First-principles data

Sr4PBiO (space group I4mm, tetragonal) by optPBE-vdW => atomic volume 30 A^3/atom
SnSi5N8 (space group Pm) by DFT-LDA => atomic volume 11 A^3/atom
CaRh3InGe (space group P-6m2) by HISS+SOC => atomic volume 18 A^3/atom
TaRu2 (space group P-6m2, hexagonal) by HSE => atomic volume 15 A^3/atom